DFT results

RPBE run on diffusion of Mg along the coincidence interface between Rh(111) and N-terminated TiN(111), 16:13 lattice match, 13.9° rotation, strains of -0.4% and -0.4% in TiN (remark: the same calculation in r2SCAN missed its lab check; an idealized interface) finished: migration barrier of the pair of substitutional Mg and a vacancy on Rh sites (along [-101]) = 1.73 eV, migration barrier of the pair of substitutional Mg and a vacancy on Rh sites (along [1-21]) = 1.73 eV